According to RPBE//rev-vdW-DF2, MoO(CH3)Cl2 adsorbed on Mo(110) (remark: the same calculation in rev-vdW-DF2 missed its lab check; a bond is so stretched that an adsorbate may be little more than its pieces; some starts fell apart, so it may be short-lived) has an energy of formation from Mo(s), CH₄(g), HCl(g), H₂O(g) and H₂(g) of -2.11 eV.